CsAg2I2Br (space group Cmcm)
functional: DFT-PBEsol
hole conductivity effective mass (directional harmonic mean): 0.917 m₀